Simulation summary

indium gallium selenide (InGaSe$_{2}$) [No. 164], 2D form, 3 layers; PBE+D3(BJ); energy of cleavage 0.30 J/m^2
PdTeSe [No. 156], (11$\bar{2}$0)-oriented surface, 9.9 Å film; PBEsol; DOS near E$_{F}$ (about ±0.2 eV) 0.292 states/eV per atom